{"compound": "amorphous InGaZnO4 of low density (5.53 g/cm³)", "system": "O atom (bonded to 1 In and 3 Zn; 3.09 Å from the defect) at an O vacancy holding two H (charge 0; as two H on metals; the missing O was bonded to 1 Ga and 2 Zn; nearest metals Zn at 1.7 Å, Ga at 2.2 Å, Zn at 2.6 Å, Zn at 3.3 Å and Ga at 3.7 Å)", "method": "r2SCAN", "remark": "not checked against measurements; a learned potential made the glass; includes a lasting rearrangement of the glass; with the core hole its sign may differ", "O 1s binding energy shift in the initial-state approximation, relative to the O mean in the pristine film [eV]": 0.20, "initial-state contribution to the O 1s binding energy shift, referenced to the same atom with no defect present [eV]": 0.08}